Relaxed structures from a DFT study of La on Zr's site next to Ta on Hf's site in HfZrO4 (Pc)

They can include metastable forms and reference structures, such as a clean host or a free molecule. Learned potentials proposed many of the starting structures, and made any amorphous part.

A periodic cell (Hf23LaO96TaZr23), relaxed in HSE06:
144
Lattice="-5.2703 -10.0914 5.0721 -5.2277 5.0457 -10.1443 5.2845 -5.0457 -10.1443" pbc="T T T"
Zr -0.122 -1.193 -17.748
O -1.346 -4.953 -16.501
O -1.373 0.168 -16.471
O -0.693 -2.213 -15.954
Hf -2.444 -6.219 -15.196
Hf 0.22 -3.87 -15.198
Hf -2.416 -1.186 -15.192
O -1.27 -4.765 -14.013
O -3.827 -5.265 -13.939
O -3.798 -0.184 -13.939
O -1.168 0.186 -13.946
O -2.014 -7.3 -13.483
O -4.59 -7.948 -13.398
O -4.51 -2.884 -13.4
O 0.723 -2.855 -13.402
O -1.908 -2.141 -13.362
Zr -2.795 -8.912 -12.67
Zr -5.39 -6.239 -12.662
Zr -2.738 -3.879 -12.669
Zr -0.123 -1.178 -12.662
Zr -2.756 1.177 -12.674
La -0.02 -6.312 -12.623
Zr 2.541 -3.811 -12.648
O -4.025 -10.287 -11.404
O -1.369 -9.895 -11.442
O -4.022 -5.227 -11.392
O 3.928 -4.844 -11.409
O -4.01 -0.177 -11.401
O -1.388 0.201 -11.398
O 1.383 -5.086 -11.29
O -1.428 -4.803 -11.308
O -3.35 -7.894 -10.878
O -5.967 -7.241 -10.853
O -3.339 -2.836 -10.854
O 1.913 -2.757 -10.88
O -5.947 -2.189 -10.858
O -3.325 2.191 -10.865
O -0.69 -2.155 -10.834
O -0.768 -7.275 -10.579
Hf -2.423 -11.252 -10.163
Hf -5.063 -8.924 -10.144
Hf 0.221 -8.937 -10.104
Hf -2.45 -6.215 -10.089
Hf 2.831 -6.196 -10.147
Hf -5.052 -3.869 -10.138
Hf 0.199 -3.835 -10.104
Hf -2.434 -1.17 -10.145
Hf -5.06 1.183 -10.149
O -3.806 -10.271 -8.885
O -1.184 -9.9 -8.878
O -6.439 -4.87 -8.88
O 4.069 -4.876 -8.882
O -3.817 -0.178 -8.875
O -6.426 0.178 -8.885
O -1.195 0.191 -8.873
O -3.823 -5.219 -8.845
O 1.442 -5.239 -8.829
O -1.182 -4.845 -8.831
O -1.893 -12.247 -8.362
O 3.344 -7.243 -8.354
O -4.544 -7.915 -8.348
O 0.737 -7.944 -8.297
O -7.177 -7.214 -8.323
O -4.527 -2.872 -8.328
O 0.716 -2.865 -8.308
O -7.144 -2.179 -8.326
O -1.917 -2.163 -8.324
O -4.538 2.178 -8.345
O -1.966 -7.169 -8.202
Zr -0.136 -11.27 -7.598
Zr -2.776 -8.911 -7.596
Zr 2.511 -8.918 -7.576
Zr -5.411 -6.241 -7.623
Zr -0.135 -6.238 -7.601
Zr -8.028 -3.858 -7.613
Zr -2.747 -3.857 -7.605
Zr 2.488 -3.867 -7.584
Zr -5.37 -1.172 -7.631
Zr -0.143 -1.168 -7.606
Zr -2.77 1.2 -7.605
O 1.235 -10.28 -6.325
O -4.032 -10.238 -6.335
O -1.389 -9.896 -6.33
O -9.253 -5.244 -6.34
O -4.067 -5.194 -6.32
O 1.229 -5.243 -6.309
O -1.401 -4.866 -6.31
O -6.621 -4.838 -6.335
O -4.019 -0.209 -6.333
O -1.39 0.2 -6.332
O -0.713 -12.281 -5.806
O -3.344 -7.903 -5.775
O 1.948 -7.931 -5.767
O -5.963 -7.231 -5.807
O -0.665 -7.239 -5.762
O -8.606 -2.852 -5.827
O -3.356 -2.896 -5.775
O 1.917 -2.868 -5.776
O -0.716 -2.196 -5.803
O -3.339 2.212 -5.824
O -5.91 -2.312 -5.739
Hf 0.19 -13.965 -5.078
Hf -2.439 -11.24 -5.058
Hf -5.084 -8.913 -5.064
Hf 0.194 -8.931 -5.055
Hf -2.403 -6.265 -5.074
Hf -7.691 -6.22 -5.084
Ta -5.045 -3.914 -5.122
Hf 0.185 -3.878 -5.068
Hf -2.418 -1.161 -5.074
O -6.378 -4.876 -3.89
O -3.7 -0.05 -3.861
O -3.835 -10.275 -3.805
O -1.198 -9.905 -3.792
O -3.807 -5.351 -3.846
O -9.069 -5.23 -3.816
O -1.184 -4.879 -3.792
O -1.146 0.162 -3.809
O -4.504 -3.129 -3.453
O -1.944 -12.262 -3.255
O -7.176 -7.202 -3.27
O -1.904 -7.238 -3.254
O 0.695 -2.874 -3.264
O -1.958 -2.179 -3.268
O -4.565 -7.948 -3.234
Zr -2.753 -3.929 -2.57
Zr -2.781 -8.918 -2.527
Zr -5.387 -6.233 -2.546
Zr -0.133 -6.249 -2.521
Zr -0.146 -1.185 -2.533
O -4.039 -10.284 -1.257
O -1.416 -9.91 -1.254
O -4.008 -5.236 -1.273
O -1.404 -4.866 -1.252
O -3.438 -2.775 -0.849
O -3.337 -7.91 -0.714
O -5.968 -7.22 -0.724
O -0.744 -2.194 -0.731
Hf -2.464 -11.265 0.002
Hf -5.08 -8.909 -0.002
Hf -2.446 -6.23 0.006
O -3.827 -10.266 1.265
O -3.818 -5.229 1.274
O -4.558 -7.903 1.797

A periodic cell (Hf23LaO96TaZr23, charge -1, net moment 1 μB), relaxed in HSE06:
144
Lattice="-5.2703 -10.0914 5.0721 -5.2277 5.0457 -10.1443 5.2845 -5.0457 -10.1443" pbc="T T T"
Zr -0.121 -1.186 -17.748
O -1.347 -4.899 -16.498
O -1.368 0.177 -16.471
O -0.686 -2.191 -15.94
Hf -2.414 -6.233 -15.214
Hf 0.218 -3.86 -15.203
Hf -2.414 -1.179 -15.191
O -1.267 -4.76 -14.012
O -3.829 -5.263 -13.945
O -3.8 -0.179 -13.939
O -1.167 0.189 -13.945
O -2.019 -7.29 -13.475
O -4.587 -7.956 -13.396
O -4.509 -2.881 -13.404
O 0.724 -2.853 -13.394
O -1.909 -2.139 -13.363
Zr -2.783 -8.929 -12.689
Zr -5.382 -6.239 -12.672
Zr -2.738 -3.885 -12.679
Zr -0.126 -1.175 -12.662
Zr -2.756 1.184 -12.668
La -0.021 -6.311 -12.632
Zr 2.539 -3.814 -12.65
O -4.019 -10.282 -11.405
O -1.366 -9.891 -11.415
O -4.018 -5.229 -11.403
O 3.923 -4.847 -11.407
O -4.014 -0.181 -11.401
O -1.391 0.198 -11.397
O 1.382 -5.088 -11.291
O -1.426 -4.801 -11.311
O -3.34 -7.895 -10.868
O -5.959 -7.238 -10.855
O -3.336 -2.837 -10.864
O 1.917 -2.763 -10.872
O -5.95 -2.194 -10.872
O -3.326 2.189 -10.861
O -0.686 -2.157 -10.837
O -0.758 -7.268 -10.576
Hf -2.421 -11.25 -10.155
Hf -5.054 -8.915 -10.141
Hf 0.22 -8.939 -10.103
Hf -2.447 -6.217 -10.093
Hf 2.83 -6.2 -10.145
Hf -5.051 -3.872 -10.148
Hf 0.197 -3.837 -10.104
Hf -2.437 -1.173 -10.142
Hf -5.06 1.173 -10.138
O -3.806 -10.268 -8.88
O -1.182 -9.898 -8.864
O -3.826 -5.218 -8.864
O -6.434 -4.869 -8.885
O 4.058 -4.871 -8.88
O -3.809 -0.176 -8.876
O -6.428 0.169 -8.878
O -1.191 0.184 -8.873
O 1.441 -5.24 -8.829
O -1.179 -4.849 -8.834
O -4.53 -2.87 -8.354
O -1.898 -12.243 -8.349
O -4.544 -7.914 -8.336
O 0.732 -7.942 -8.291
O -7.176 -7.219 -8.326
O 3.344 -7.237 -8.347
O 0.719 -2.868 -8.306
O -7.156 -2.186 -8.337
O -1.905 -2.165 -8.332
O -4.547 2.175 -8.336
O -1.968 -7.166 -8.197
Zr -0.132 -11.271 -7.595
Zr -2.777 -8.907 -7.588
Zr 2.512 -8.918 -7.58
Zr -5.402 -6.224 -7.607
Zr -0.135 -6.235 -7.598
Zr -8.018 -3.866 -7.603
Zr -2.756 -3.857 -7.605
Zr 2.49 -3.867 -7.586
Zr -5.379 -1.202 -7.586
Zr -0.141 -1.168 -7.604
Zr -2.775 1.193 -7.604
O 1.241 -10.28 -6.328
O -4.033 -10.242 -6.332
O -1.386 -9.896 -6.326
O -9.261 -5.246 -6.339
O -4.013 -5.224 -6.346
O 1.236 -5.241 -6.309
O -6.631 -4.862 -6.345
O -1.382 -4.85 -6.312
O -4.018 -0.172 -6.337
O -1.388 0.2 -6.333
O -0.715 -12.28 -5.801
O -3.335 -7.917 -5.757
O 1.946 -7.921 -5.767
O -5.959 -7.236 -5.797
O -0.671 -7.234 -5.761
O -8.617 -2.858 -5.821
O 1.922 -2.867 -5.775
O -3.352 -2.838 -5.84
O -5.942 -2.233 -5.784
O -0.7 -2.185 -5.794
O -3.338 2.223 -5.818
Hf 0.187 -13.968 -5.079
Hf -2.439 -11.239 -5.057
Hf -5.083 -8.912 -5.053
Hf 0.198 -8.929 -5.058
Hf -7.685 -6.212 -5.078
Hf -2.417 -6.247 -5.085
Ta -5.021 -3.924 -5.088
Hf 0.187 -3.875 -5.07
Hf -2.425 -1.164 -5.085
O -3.702 -0.049 -3.864
O -3.832 -10.281 -3.801
O -1.196 -9.905 -3.794
O -3.823 -5.407 -3.812
O -9.098 -5.248 -3.817
O -6.463 -4.878 -3.826
O -1.195 -4.878 -3.797
O -1.145 0.168 -3.802
O -4.511 -3.158 -3.395
O -1.941 -12.261 -3.255
O -7.178 -7.224 -3.272
O -1.904 -7.24 -3.256
O 0.69 -2.875 -3.26
O -1.967 -2.18 -3.271
O -4.576 -7.965 -3.216
Zr -5.404 -6.222 -2.551
Zr -2.762 -3.941 -2.569
Zr -2.784 -8.91 -2.527
Zr -0.139 -6.249 -2.525
Zr -0.152 -1.186 -2.532
O -4.035 -10.286 -1.253
O -1.412 -9.912 -1.26
O -4.008 -5.241 -1.259
O -1.4 -4.867 -1.25
O -3.428 -2.784 -0.828
O -3.334 -7.915 -0.709
O -5.969 -7.22 -0.712
O -0.742 -2.195 -0.725
Hf -2.458 -11.264 0.004
Hf -5.077 -8.908 0.001
Hf -2.443 -6.229 0.009
O -3.823 -10.268 1.269
O -3.821 -5.23 1.276
O -4.563 -7.906 1.803

A periodic cell (Hf23LaO96TaZr23), relaxed in DD-r2SCAN (20.5% exact exchange):
144
Lattice="-5.2573 -10.0683 5.0593 -5.2122 5.0342 -10.1186 5.2723 -5.0342 -10.1186" pbc="T T T"
Zr -0.116 -1.188 -17.706
O -1.328 -4.936 -16.457
O -1.356 0.172 -16.431
O -3.263 -2.882 -15.858
O -0.683 -2.202 -15.902
Hf -2.432 -6.204 -15.159
Hf 0.223 -3.863 -15.162
Hf -2.406 -1.181 -15.156
O -1.268 -4.747 -13.981
O -3.82 -5.259 -13.909
O -3.792 -0.191 -13.91
O -1.169 0.193 -13.916
O -4.581 -7.943 -13.353
O -2.016 -7.27 -13.436
O -4.503 -2.888 -13.356
O 0.718 -2.859 -13.358
O -1.907 -2.125 -13.319
Zr -2.78 -8.896 -12.643
La -0.012 -6.299 -12.595
Zr -5.37 -6.223 -12.632
Zr -2.726 -3.87 -12.638
Zr 2.54 -3.804 -12.619
Zr -0.118 -1.173 -12.631
Zr -2.744 1.172 -12.645
O -4.001 -10.266 -11.377
O -1.351 -9.864 -11.41
O -4 -5.218 -11.364
O 3.929 -4.83 -11.381
O -3.988 -0.18 -11.375
O -1.373 0.205 -11.371
O 1.391 -5.075 -11.265
O -1.413 -4.787 -11.281
O -3.331 -7.88 -10.837
O -5.942 -7.219 -10.812
O -3.324 -2.833 -10.813
O 1.914 -2.755 -10.839
O -5.924 -2.18 -10.819
O -0.681 -2.145 -10.794
O -3.309 2.18 -10.825
O -0.753 -7.247 -10.53
Hf -2.414 -11.224 -10.138
Hf -5.045 -8.906 -10.12
Hf 0.223 -8.919 -10.08
Hf -2.441 -6.197 -10.065
Hf 2.828 -6.181 -10.123
Hf -5.037 -3.863 -10.113
Hf 0.202 -3.829 -10.081
Hf -2.425 -1.164 -10.121
Hf -5.044 1.177 -10.125
O -3.802 -10.255 -8.866
O -1.186 -9.869 -8.858
O -6.427 -4.851 -8.861
O 4.052 -4.857 -8.864
O -3.812 -0.185 -8.858
O -6.414 0.185 -8.866
O -1.196 0.198 -8.855
O -3.818 -5.214 -8.829
O 1.433 -5.234 -8.813
O -1.184 -4.825 -8.813
O -1.893 -12.207 -8.332
O -4.538 -7.909 -8.316
O 0.73 -7.939 -8.262
O -7.164 -7.186 -8.291
O 3.331 -7.216 -8.324
O -4.522 -2.877 -8.296
O 0.709 -2.87 -8.277
O -7.131 -2.163 -8.294
O -1.919 -2.145 -8.291
O -4.531 2.161 -8.315
O -1.969 -7.139 -8.169
Zr -0.131 -11.241 -7.581
Zr -2.765 -8.892 -7.579
Zr 2.51 -8.899 -7.557
Zr -5.392 -6.226 -7.605
Zr -0.131 -6.223 -7.587
Zr -8.003 -3.851 -7.596
Zr 2.486 -3.86 -7.568
Zr -2.736 -3.85 -7.587
Zr -5.352 -1.17 -7.612
Zr -0.138 -1.164 -7.588
Zr -2.76 1.195 -7.588
O 1.244 -10.261 -6.31
O -4.01 -10.219 -6.32
O -1.374 -9.87 -6.315
O -9.218 -5.236 -6.326
O -4.044 -5.186 -6.305
O 1.237 -5.235 -6.296
O -1.386 -4.85 -6.296
O -6.591 -4.822 -6.318
O -3.997 -0.212 -6.32
O -1.376 0.204 -6.317
O -0.706 -12.249 -5.78
O -5.941 -7.209 -5.779
O -8.577 -2.851 -5.8
O -0.708 -2.187 -5.777
O -3.325 2.204 -5.799
O -3.33 -7.891 -5.747
O -0.657 -7.218 -5.736
O -3.344 -2.893 -5.745
O 1.919 -2.865 -5.749
O -5.89 -2.3 -5.708
Hf 0.191 -13.934 -5.066
Hf -5.068 -8.895 -5.052
Hf -7.67 -6.205 -5.073
Hf -2.395 -6.248 -5.066
Ta -5.03 -3.909 -5.109
Hf 0.187 -3.872 -5.059
Hf -2.41 -1.156 -5.064
Hf -2.431 -11.211 -5.046
Hf 0.197 -8.912 -5.045
O -6.374 -4.856 -3.88
O -3.691 -0.051 -3.859
O -3.83 -10.258 -3.8
O -1.199 -9.874 -3.786
O -3.805 -5.348 -3.845
O -9.053 -5.227 -3.811
O -1.187 -4.862 -3.789
O -1.147 0.169 -3.802
O -4.503 -3.141 -3.431
O -7.164 -7.174 -3.252
O -1.944 -12.222 -3.237
O -4.56 -7.941 -3.215
O -1.907 -7.209 -3.237
O 0.686 -2.88 -3.246
O -1.963 -2.162 -3.25
Zr -2.742 -3.922 -2.565
Zr -2.771 -8.898 -2.522
Zr -5.372 -6.217 -2.541
Zr -0.13 -6.234 -2.518
Zr -0.144 -1.181 -2.528
O -4.019 -10.265 -1.255
O -1.402 -9.883 -1.252
O -3.986 -5.229 -1.271
O -1.39 -4.851 -1.25
O -3.425 -2.773 -0.836
O -3.323 -7.897 -0.7
O -5.947 -7.198 -0.71
O -0.737 -2.186 -0.718
Hf -2.456 -11.237 0.001
Hf -5.065 -8.891 -0.003
Hf -2.438 -6.213 0.005
O -3.824 -10.25 1.258
O -3.815 -5.224 1.266
O -4.553 -7.896 1.802

A periodic cell (Hf23LaO96TaZr23, charge -1, net moment 1 μB), relaxed in DD-r2SCAN (20.5% exact exchange):
144
Lattice="-5.2573 -10.0683 5.0593 -5.2122 5.0342 -10.1186 5.2723 -5.0342 -10.1186" pbc="T T T"
Zr -0.115 -1.183 -17.706
O -1.331 -4.882 -16.458
O -1.353 0.181 -16.433
O -3.266 -2.873 -15.86
O -0.677 -2.181 -15.89
Hf -2.403 -6.217 -15.179
Hf 0.221 -3.854 -15.168
Hf -2.405 -1.175 -15.157
O -1.265 -4.744 -13.982
O -3.822 -5.258 -13.916
O -3.794 -0.187 -13.911
O -1.169 0.195 -13.916
O -4.58 -7.951 -13.353
O -2.021 -7.262 -13.433
O -4.502 -2.887 -13.362
O 0.718 -2.858 -13.352
O -1.909 -2.125 -13.322
Zr -2.771 -8.912 -12.661
La -0.013 -6.3 -12.606
Zr -5.363 -6.224 -12.643
Zr -2.727 -3.877 -12.65
Zr 2.538 -3.807 -12.622
Zr -0.122 -1.172 -12.633
Zr -2.745 1.178 -12.64
O -3.996 -10.262 -11.379
O -1.35 -9.862 -11.387
O -3.996 -5.221 -11.376
O 3.923 -4.834 -11.38
O -3.992 -0.185 -11.376
O -1.376 0.201 -11.371
O 1.388 -5.079 -11.267
O -1.412 -4.787 -11.286
O -3.323 -7.882 -10.829
O -5.936 -7.217 -10.816
O -3.322 -2.836 -10.825
O 1.918 -2.762 -10.832
O -5.929 -2.186 -10.834
O -0.679 -2.148 -10.798
O -3.312 2.178 -10.824
O -0.744 -7.242 -10.53
Hf -2.413 -11.222 -10.132
Hf -5.038 -8.898 -10.119
Hf 0.221 -8.921 -10.08
Hf -2.439 -6.199 -10.07
Hf 2.826 -6.185 -10.122
Hf -5.036 -3.866 -10.125
Hf 0.199 -3.832 -10.083
Hf -2.428 -1.169 -10.119
Hf -5.044 1.167 -10.116
O -3.802 -10.254 -8.863
O -6.424 -4.852 -8.868
O 4.042 -4.853 -8.863
O -3.805 -0.184 -8.86
O -6.418 0.176 -8.861
O -1.193 0.19 -8.857
O -1.186 -9.867 -8.847
O -3.821 -5.214 -8.849
O 1.431 -5.236 -8.815
O -1.182 -4.83 -8.817
O -1.898 -12.204 -8.321
O -4.539 -7.909 -8.307
O 0.725 -7.938 -8.259
O -7.163 -7.192 -8.297
O 3.329 -7.21 -8.319
O -4.525 -2.876 -8.324
O 0.711 -2.873 -8.277
O -7.144 -2.17 -8.307
O -1.907 -2.149 -8.301
O -4.541 2.159 -8.308
O -1.972 -7.138 -8.167
Zr -0.128 -11.244 -7.579
Zr -2.767 -8.889 -7.573
Zr 2.508 -8.9 -7.564
Zr -5.385 -6.21 -7.592
Zr -0.133 -6.221 -7.585
Zr -7.995 -3.859 -7.587
Zr -2.747 -3.851 -7.588
Zr 2.487 -3.86 -7.572
Zr -5.362 -1.197 -7.57
Zr -0.137 -1.165 -7.588
Zr -2.764 1.187 -7.589
O 1.249 -10.261 -6.315
O -4.012 -10.225 -6.318
O -1.372 -9.871 -6.313
O -9.229 -5.239 -6.326
O -3.994 -5.218 -6.333
O 1.243 -5.234 -6.298
O -6.606 -4.85 -6.332
O -1.368 -4.836 -6.3
O -3.997 -0.176 -6.325
O -1.374 0.204 -6.319
O -0.708 -12.249 -5.777
O -5.939 -7.217 -5.772
O -8.589 -2.857 -5.795
O 1.923 -2.866 -5.75
O -3.339 -2.835 -5.814
O -5.924 -2.221 -5.759
O -0.692 -2.176 -5.768
O -3.325 2.215 -5.795
O -3.321 -7.906 -5.732
O -0.663 -7.214 -5.737
Hf 0.187 -13.938 -5.068
Hf -7.665 -6.198 -5.068
Hf -2.41 -6.233 -5.078
Ta -5.009 -3.918 -5.077
Hf 0.188 -3.87 -5.062
Hf -2.417 -1.159 -5.076
Hf -2.431 -11.211 -5.048
Hf -5.069 -8.896 -5.044
Hf 0.2 -8.912 -5.049
O -3.694 -0.051 -3.864
O -3.828 -10.265 -3.797
O -1.199 -9.876 -3.791
O -3.815 -5.403 -3.811
O -9.081 -5.245 -3.814
O -6.455 -4.866 -3.822
O -1.197 -4.861 -3.795
O -1.147 0.175 -3.797
O -4.512 -3.173 -3.373
O -7.167 -7.198 -3.256
O -1.974 -2.165 -3.254
O -1.942 -12.223 -3.238
O -4.571 -7.958 -3.199
O -1.904 -7.214 -3.241
O 0.68 -2.881 -3.245
Zr -2.751 -3.935 -2.564
Zr -2.774 -8.892 -2.524
Zr -5.388 -6.208 -2.546
Zr -0.136 -6.235 -2.523
Zr -0.15 -1.183 -2.529
O -4.015 -10.267 -1.253
O -1.399 -9.887 -1.259
O -3.987 -5.235 -1.258
O -1.387 -4.855 -1.25
O -3.416 -2.782 -0.817
O -3.321 -7.902 -0.696
O -5.949 -7.199 -0.699
O -0.737 -2.189 -0.714
Hf -2.451 -11.237 0.001
Hf -5.063 -8.891 -0.002
Hf -2.437 -6.215 0.006
O -3.821 -10.253 1.26
O -3.819 -5.226 1.267
O -4.559 -7.9 1.806

A periodic cell (Hf23LaO96TaZr23), relaxed in r2SCAN:
144
Lattice="-5.2808 -10.1022 5.078 -5.2348 5.0511 -10.1561 5.2962 -5.0511 -10.1561" pbc="T T T"
Zr -0.115 -1.191 -17.774
O -1.337 -4.953 -16.516
O -1.364 0.173 -16.489
O -0.685 -2.212 -15.959
O -3.277 -2.889 -15.914
Hf -2.442 -6.223 -15.218
Hf 0.225 -3.877 -15.22
Hf -2.414 -1.185 -15.214
O -3.832 -5.279 -13.96
O -1.269 -4.76 -14.034
O -3.803 -0.194 -13.961
O -1.169 0.196 -13.967
O -2.023 -7.292 -13.488
O -4.603 -7.97 -13.405
O -4.525 -2.9 -13.406
O 0.717 -2.872 -13.407
O -1.919 -2.13 -13.369
Zr -2.789 -8.927 -12.692
Zr -5.392 -6.245 -12.681
Zr -2.736 -3.883 -12.689
Zr 2.554 -3.817 -12.668
Zr -0.117 -1.177 -12.682
Zr -2.754 1.176 -12.695
La -0.012 -6.319 -12.642
O -4.021 -10.301 -11.417
O -1.359 -9.897 -11.448
O -4.02 -5.236 -11.403
O 3.944 -4.846 -11.42
O -4.008 -0.182 -11.414
O -1.381 0.206 -11.41
O 1.394 -5.094 -11.303
O -1.42 -4.805 -11.321
O -3.346 -7.904 -10.876
O -5.969 -7.247 -10.851
O 1.924 -2.762 -10.876
O -5.95 -2.19 -10.857
O -3.324 2.19 -10.863
O -3.337 -2.841 -10.85
O -0.684 -2.156 -10.832
O -0.757 -7.276 -10.57
Hf -2.423 -11.262 -10.179
Hf -5.066 -8.936 -10.161
Hf 2.842 -6.202 -10.163
Hf -5.057 -3.876 -10.153
Hf -2.434 -1.169 -10.161
Hf -5.064 1.181 -10.166
Hf 0.227 -8.949 -10.119
Hf -2.45 -6.218 -10.105
Hf 0.204 -3.841 -10.12
O -3.814 -10.293 -8.899
O -1.187 -9.9 -8.89
O -3.829 -5.234 -8.861
O -6.45 -4.865 -8.894
O 4.075 -4.871 -8.896
O -3.824 -0.188 -8.891
O -6.438 0.189 -8.899
O -1.197 0.201 -8.887
O 1.445 -5.254 -8.845
O -1.184 -4.839 -8.846
O -1.906 -12.245 -8.363
O 3.342 -7.237 -8.355
O 0.73 -7.967 -8.293
O -4.561 -7.938 -8.348
O -7.199 -7.208 -8.323
O -4.546 -2.889 -8.327
O 0.709 -2.882 -8.309
O -7.166 -2.168 -8.327
O -1.931 -2.15 -8.322
O -4.555 2.167 -8.347
O -1.979 -7.163 -8.201
Zr -0.131 -11.279 -7.612
Zr -2.776 -8.922 -7.61
Zr 2.522 -8.928 -7.588
Zr -5.415 -6.247 -7.636
Zr -0.13 -6.244 -7.617
Zr -8.038 -3.864 -7.627
Zr -2.748 -3.863 -7.617
Zr 2.499 -3.873 -7.598
Zr -5.375 -1.171 -7.646
Zr -0.138 -1.168 -7.619
Zr -2.771 1.2 -7.618
O -4.031 -10.254 -6.34
O 1.246 -10.295 -6.33
O -1.383 -9.902 -6.335
O -9.263 -5.254 -6.345
O 1.239 -5.254 -6.316
O -4.064 -5.205 -6.326
O -1.394 -4.865 -6.317
O -6.626 -4.839 -6.34
O -4.018 -0.214 -6.34
O -1.385 0.206 -6.337
O -0.708 -12.292 -5.799
O -3.345 -7.914 -5.767
O -5.968 -7.237 -5.798
O -0.661 -7.245 -5.755
O -8.614 -2.857 -5.82
O -3.357 -2.898 -5.765
O 1.927 -2.872 -5.769
O -0.71 -2.196 -5.795
O -3.34 2.214 -5.819
O -5.919 -2.307 -5.73
Hf 0.194 -13.981 -5.088
Hf -2.44 -11.249 -5.067
Hf -5.089 -8.925 -5.073
Hf 0.198 -8.942 -5.066
Hf -2.404 -6.269 -5.087
Hf -7.703 -6.226 -5.094
Ta -5.053 -3.918 -5.129
Hf 0.189 -3.885 -5.08
Hf -2.419 -1.16 -5.085
O -3.815 -5.371 -3.855
O -6.4 -4.872 -3.893
O -3.704 -0.053 -3.873
O -3.842 -10.295 -3.813
O -1.199 -9.906 -3.799
O -9.089 -5.247 -3.825
O -1.187 -4.876 -3.802
O -1.148 0.172 -3.815
O -4.526 -3.152 -3.44
O -7.2 -7.197 -3.265
O -1.917 -7.233 -3.25
O 0.686 -2.892 -3.259
O -1.976 -2.167 -3.262
O -1.955 -12.262 -3.25
O -4.583 -7.97 -3.227
Zr -5.393 -6.238 -2.552
Zr -2.753 -3.936 -2.577
Zr -2.782 -8.928 -2.534
Zr -0.129 -6.255 -2.53
Zr -0.143 -1.185 -2.54
O -4.04 -10.3 -1.256
O -1.412 -9.916 -1.253
O -4.006 -5.247 -1.272
O -1.398 -4.867 -1.251
O -3.438 -2.781 -0.834
O -3.338 -7.921 -0.7
O -5.974 -7.226 -0.711
O -0.74 -2.195 -0.718
Hf -2.466 -11.275 -0.002
Hf -5.087 -8.921 -0.006
Hf -2.448 -6.234 0.002
O -3.836 -10.287 1.263
O -3.827 -5.244 1.271
O -4.578 -7.925 1.808
